First-principles data

[r2SCAN meta-GGA] ZnGa₄As₄S (R3m): rigidity modulus = 45 GPa, Young's modulus (Y) = 112 GPa
[r2SCAN meta-GGA] La₂ThB₂N₄ (Immm): rigidity modulus = 90 GPa, Young's modulus (Y) = 227 GPa
[r2SCAN meta-GGA] NbPd₇ (Cmmm): rigidity modulus = 77 GPa, Young's modulus (Y) = 203 GPa
[r2SCAN+rVV10] InSb₄Te₇ (P-3m1): rigidity modulus = 17 GPa, Young's modulus (Y) = 43 GPa
[r2SCAN meta-GGA] Hf(CN₂)₂ (Pbcn): rigidity modulus = 20 GPa, Young's modulus (Y) = 54 GPa
[r2SCAN+rVV10] BaAg₂SiS₄ (I222): rigidity modulus = 19 GPa, Young's modulus (Y) = 51 GPa
[r2SCAN+rVV10] CuSnIrS₄ (P4₁22): rigidity modulus = 50 GPa, Young's modulus (Y) = 129 GPa
[r2SCAN+rVV10] AgAlSnS₄ (I-4): rigidity modulus = 17 GPa, Young's modulus (Y) = 43 GPa
[r2SCAN+U] BeGeN2 (I-42d): rigidity modulus = 155 GPa, Young's modulus (Y) = 373 GPa
[DFT (PBEsol)] ZrSi2-type LuGe₂: rigidity modulus = 58 GPa, Young's modulus (Y) = 142 GPa
[r2SCAN meta-GGA] YZr2N3 (P-3m1): rigidity modulus = 158 GPa, Young's modulus (Y) = 385 GPa
[r2SCAN meta-GGA] Y₆C₃Te₂ (C2/m): rigidity modulus = 48 GPa, Young's modulus (Y) = 119 GPa